Sb(0001) deposited on B-terminated MoB2(0001) by r²SCAN+rVV10 → interface separation energy 0.90 J/m2, angle of contact 0 deg, interfacial distance 2.45 Å
Rh2P(111)/Ag2GeS3(010) stack by r²SCAN+rVV10 (remark: this method failed a lab check: work of separation) → work of separation per unit area 1.45 J/m2
Pm-3m TmTl(110) on P6/mmm HfB2(10-11) by r²SCAN+rVV10 → work of separation per unit area 2.66 J/m2, minimum distance across the interface d_min 2.54 Å, Φ(TmTl) − Φ(HfB2) -0.38 eV
Cmcm CaPtO3(110) on Ia-3 Dy2O3(110) by r²SCAN+rVV10 → work of separation per unit area 2.76 J/m2, minimum distance across the interface d_min 2.02 Å, interfacial dipole 1.26 eV
Ta3N5(001)/ZnAs(001) stack by r²SCAN+rVV10 → work of separation per unit area 1.30 J/m2, minimum distance across the interface d_min 1.96 Å, interfacial dipole -0.97 eV
P63/mmc C(0001) on Cmcm HfGe2(021) by r²SCAN+rVV10 → work of separation per unit area 0.34 J/m2, minimum distance across the interface d_min 3.30 Å, Φ(C) − Φ(HfGe2) -0.39 eV
I4/mmm HfH2(112) on Fm-3m NdSb(100) by r²SCAN+rVV10 → work of separation per unit area 1.57 J/m2, minimum distance across the interface d_min 2.69 Å, Φ(HfH2) − Φ(NdSb) -0.62 eV
PtAl(100)/tetragonal MoO2(001) stack by r²SCAN+rVV10 → work of separation per unit area 2.32 J/m2, minimum distance across the interface d_min 1.80 Å, Φ(PtAl) − Φ(MoO2) 0.31 eV
Si(100)/Cu2ZnGeTe4(001) stack by r²SCAN+rVV10 → work of separation per unit area 1.57 J/m2, minimum distance across the interface d_min 2.27 Å
Ni3S2(10-11)/ZrW2(111) stack by r²SCAN+rVV10 → work of separation per unit area 3.78 J/m2, minimum distance across the interface d_min 2.37 Å, Φ(Ni3S2) − Φ(ZrW2) -0.26 eV
Pt(110)/GaP(110) stack by r²SCAN+rVV10 (remark: this method failed a lab check: work of separation) → work of separation per unit area 3.05 J/m2
TiSi2(010) (Cmcm)/SmRh(100) stack by r²SCAN+rVV10 → work of separation per unit area 5.17 J/m2, minimum distance across the interface d_min 2.37 Å, Φ(TiSi2) − Φ(SmRh) 1.11 eV
W(110) deposited on HfC(001) by r²SCAN+rVV10 → interface separation energy 3.62 J/m2, work of adhesion (lesser of the work of separation and twice the metal surface energy) 3.62 J/m2, angle of contact 94 deg, interfacial distance 1.62 Å
BaCu4S3(010)/TmOI(001) stack by r²SCAN+rVV10 → work of separation per unit area 0.29 J/m2, minimum distance across the interface d_min 3.75 Å, interfacial dipole -0.44 eV
CuAu3(111)/SrMg2Sb2(0001) stack by r²SCAN+rVV10 (remark: this method failed a lab check: work of separation) → work of separation per unit area 1.34 J/m2
Au(111) deposited on S-terminated Ti2SC(0001) by r²SCAN+rVV10 → interface separation energy 1.07 J/m2, work of adhesion (lesser of the work of separation and twice the metal surface energy) 1.07 J/m2, angle of contact 97 deg, interfacial distance 2.57 Å